First-principles data

- V (Im-3m, no. 229), substitutional zinc, 1 out of 32: DFT-PBEsol substitutional energy 0.07 eV
- BeY3CrS7 (P63): r2SCAN+rVV10 (remark: not the ground state) calculated max. energy gap near E_F 1.311 eV, calculated gap between the highest occupied and lowest unoccupied levels 1.311 eV